MnCr2O8 (P-1); r2SCAN+U; volume: 13.6 Å³/atom
GeS$_{3}$Tl$_{2}$ (P$\bar{1}$); DD-RSH-CAM with spin-orbit coupling; calculated excess of the least direct gap over the band gap by DD-RSH-CAM: 0.20 eV